Calculated properties

Sc₂TaNbO₈ (P2, No. 3) by AM05 (remark: doubtful) => directionally averaged hole effective mass (harmonic mean) 2.754 mₑ